Computed values

Q: What does r²SCAN with HSE06 band edges give for Si(110) covered by Y₃Si₅, with Zn segregation (remark: this method failed its lab check)?
A: The Schottky barrier height for electrons is 0.50 eV and the Schottky barrier height for holes is 0.62 eV.

Q: What does r²SCAN+rVV10 with HSE06 band edges give for a hexagonal PtSn(101̄0) contact on half-Heusler NdPdBi(110) (remark: this method failed a lab check: a barrier's change between two metals on one substrate; 4f levels left out)?
A: The Schottky barrier height for electrons is 0.34 eV and the Schottky barrier height for holes is -0.13 eV.